{"formula": "rearranged form of fluorinated wurtzite ZnO(10-10), with F", "case": "recoil ejection of ZnF from the surface, kick along the outward normal to the group ZnF as a whole with ligands that it shared with its neighbours, which has 3 Zn-F, 1 Zn-O and 1 F-Zn bonds to the surface and whose Zn lies 1.34 Å below the highest atom, 1.34 nm² cell at 0 K", "xc": "r²SCAN", "average QTAIM charge of the F atoms directly bonded to it before the impulse [e]": -0.77, "average QTAIM charge of the O atoms directly bonded to it before the impulse [e]": -1.24, "average QTAIM charge of the Zn atoms directly bonded to it before the impulse [e]": 1.41}